According to HSE06@PBE, ordered Ge1.5Si1.5N4 in R3 ([0001] axis strained uniaxially by -2.4%) has a calculated lowest direct band-gap energy E_dir of 4.684 eV.

At the rev-vdW-DF2 level, PbBr2 in R-3m shows a mass density of 5.714 g/cm3, a mean distance to the closest neighbouring atom of 3.058 angstrom, a cell length a of 4.427 angstrom, a c of 18.85 angstrom and an average distance from the Br site to its 3 nearest neighbors of 3.058 angstrom. Experimentally, PbBr2 (Pnma) has a density of 6.66 g/cm³.

At the r2SCAN meta-GGA level, ordered Hf0.75Zr0.25N in Pm-3m shows a νH of 0.252, a vL (polycrystal) of 6.474 km s⁻¹, a transverse sound velocity vt of the polycrystalline aggregate of 3.730 km s⁻¹ and a Debye temperature from elastic wave velocities of 544.3 K.

At the GGA-PBEsol level, HfMoO5 in Pm shows a volume of 13.5 Å³ per atom.

At the PBE+D3(BJ) level, In3P2As in P3m1 shows a calculated lowest direct band-gap energy E_dir of 0.214 eV.

At the GGA-PBE level, rutile GeO2 in P42/mnm (+2% uniaxial strain along [001], other dimensions held) shows an effective mass of electrons of 0.15 m_0.

At the DFT-LDA level, ZrGeO4 in I-4m2 (+1.5% (110) biaxial strain) shows a min. optical phonon freq. at Γ (imag. as negative) of 158.2 1/cm, an average ε∞ of 4.412 and a polarization-averaged long-wavelength refractive index of 2.100.

At the PET-OMAD-S (machine-learned potential) level, Ga5AlAs6 in P3m1 (-1.2% (0001) biaxial strain) shows a volume of 22.3 Å³ per atom.

At the r²SCAN+rVV10 level, Sc2Ge2Te5 in P-3m1 (-1% (0001) biaxial strain) shows a calculated energy gap of 0.65 eV.

According to DFT-LDA, In2TeSe in R3m has a bulk modulus of 33 GPa.

According to optB88-vdW, 3R-WS2 in R3m (at 1 GPa) has a min. optical phonon freq. at Γ (imag. as negative) of 288.5 1/cm.

According to GGA-PBEsol, ordered Hf0.25Zr0.75O2 in Pmm2 ([010] axis strained uniaxially by -2.4%) has a calculated lowest direct band-gap energy E_dir of 4.151 eV.